AgBS2 (space group I-42d) by r2SCAN meta-GGA => volume 16 A^3/atom